{"compound": "gaseous Ti(vinyl)(NMe2)3", "system": "name: tris(dimethylamido)(vinyl)titanium", "method": "ωB97M-V//ωB97X-D3(BJ)", "N 2p contribution to the orbital from which the electron is removed in vertical ionisation [%]": 66, "H 1s contribution to the orbital from which the electron is removed in vertical ionisation [%]": 16, "Ti 3d contribution to the orbital from which the electron is removed in vertical ionisation [%]": 10, "C 2p contribution to the orbital from which the electron is removed in vertical ionisation [%]": 7, "root-mean-square orbital radius r_rms of the electron removed by vertical ionization [angstrom]": 1.7}
{"compound": "gaseous GaCl2(hmds)", "system": "name: (bis(trimethylsilyl)amido)dichlorogallium", "method": "ωB97M-V//ωB97X-D3(BJ)", "N 2p contribution to the orbital from which the electron is removed in vertical ionisation [%]": 63, "C 2p contribution to the orbital from which the electron is removed in vertical ionisation [%]": 24, "root-mean-square orbital radius r_rms of the electron removed by vertical ionization [angstrom]": 2.0}
{"compound": "gaseous TeH(NiPr2)", "system": "name: (diisopropylamido)hydridotellurium", "method": "ωB97M-V//ωB97X-D3(BJ)", "N 2p contribution to the orbital from which the electron is removed in vertical ionisation [%]": 71, "C 2p contribution to the orbital from which the electron is removed in vertical ionisation [%]": 15, "H 1s contribution to the orbital from which the electron is removed in vertical ionisation [%]": 8, "root-mean-square orbital radius r_rms of the electron removed by vertical ionization [angstrom]": 1.7}